crystal	space group	case	method	remark	result
low quartz (silicon dioxide)	-	H interstitial paired with interstitial O ($\mathrm{H_{i}}$–$\mathrm{O_{i}}$), net charge +1 e	r²SCAN	-	Bader charge of Si (one atom 2.8 Å from the defect's centre) 3.23 e; Bader charge of O (one atom 2.9 Å from the defect's centre) -1.61 e; Bader charge of Si (one atom 2.9 Å from the defect's centre) 3.23 e; Bader charge of O (mean over 2 atoms 3.0 Å from the defect's centre) -1.62 e; Bader charge of O (mean over 2 atoms 3.1 Å from the defect's centre) -1.61 e; Bader charge of Si (one atom 3.1 Å from the defect's centre) 3.23 e
bare Si(100) in the p(2×2) buckled-dimer reconstruction	-	surface Si atom (bonded to 3 Si, and to Al of the adsorbate; 0.2 Å below the adsorbate-free surface's top heavy atom; one of 2 alike) beside reacted AlMe2Cl (split into CH3AlCl (on Si) and CH3 (on Si)), surface concentration Γ = 0.85 nm⁻²	r2SCAN on r2SCAN+rVV10 geometries	other products may be lower	Bader charge of Si (ground state) -0.32 e; Bader charge of Si (with the core hole, counting its charge) -1.43 e; range of the initial-state Si 2p3/2 shifts over the like atoms (highest less lowest) 0.26 eV
amorphous Si3N4 with 4.3 F and 4.3 NH per nm²	-	surface Si atom (bonded to 4 N; 3.0 Å below the surface's top heavy atom; one of 7 alike)	r2SCAN on r2SCAN+rVV10 geometries	one small patch, and a learned potential made the glass; the surface is metastable, as it has a lower form	Bader charge of Si (ground state) 3.08 e; Bader charge of Si (with the core hole, counting its charge) 3.07 e; range of the initial-state Si 2p3/2 shifts over the like atoms (highest less lowest) 0.57 eV
bare (010) surface of NiSi (space group Pnma, b < a and b < c)	-	surface Si atom (bonded to 4 Ni and Si, and to Cl and W of the adsorbate; 0.2 Å above the adsorbate-free surface's top heavy atom) beside intact adsorbed WOCl4, surface concentration Γ = 0.89 nm⁻²	r2SCAN on r2SCAN+rVV10 geometries	the thin slab distorts; the surface is metastable, as it has a lower form; at best metastable, as a reacted form is lower	Bader charge of Si (ground state) 0.50 e; Bader charge of Si (with the core hole, counting its charge) -0.24 e
CoSi$_2$(111) (bare, Si-Co-Si termination)	-	surface Si atom (bonded to 3 Co and 3 Si, and to F of the adsorbate; 0.1 Å below the adsorbate-free surface's top heavy atom; one of 2 alike) beside reacted NF3 (split into N (on Co and Si) and 3 × F (on Si)), surface concentration Γ = 0.91 nm⁻²	r2SCAN on r2SCAN+rVV10 geometries	other products may be lower	Bader charge of Si (ground state) 1.18 e; Bader charge of Si (with the core hole, counting its charge) 0.41 e
4H-silicon carbide	P6$_3$mc	H interstitial ($\mathrm{H_{i}}$), 4H polytype, charge +1, atom: Si with 4 C at 1.86 to 1.96 Å, 3.0 Å from the defect	r²SCAN	-	Bader charge of Si (ground state) 2.74 e; change in the Bader charge of Si (from the perfect crystal) 0.00 e